{"formula": "hexagonal ScZr2N3", "sg": "P6_3mc, #186", "xc": "DFT (r2SCAN)", "E_f [eV/atom]": -2.05}
{"formula": "rhombohedral Zr3C2Cl2", "sg": "R-3m, #166", "xc": "DFT (r2SCAN)", "E_f [eV/atom]": -1.54}
{"formula": "cubic Mg3VSe4", "sg": "Pm-3m, #221", "xc": "r2SCAN+rVV10", "E_f [eV/atom]": -1.34}
{"formula": "rhombohedral SnP", "sg": "R-3m, #166", "xc": "DFT (r2SCAN)", "E_f [eV/atom]": 0.02}
{"formula": "tetragonal Mg5Al15O3", "sg": "P4/mmm, #123", "xc": "DFT (r2SCAN)", "E_f [eV/atom]": -0.70}
{"formula": "tetragonal Cs2ZnAlAs2Br", "sg": "I-4m2, #119", "xc": "DFT (r2SCAN)", "E_f [eV/atom]": -1.03}
{"formula": "trigonal CuRhO2", "sg": "P3m1, #156", "xc": "r2SCAN+U", "E_f [eV/atom]": -0.73}
{"formula": "NaLaFe6Pd2Sb24", "sg": "R-3", "xc": "DFT-PBEsol", "E_f [eV/atom]": -0.28}